DFT results

At the r2SCAN level, LaSrN4 in C2 shows a bulk elastic modulus of 86 GPa. At the r²SCAN+rVV10 level, CuZn2GaS4 in I-42m shows a bulk elastic modulus of 85 GPa.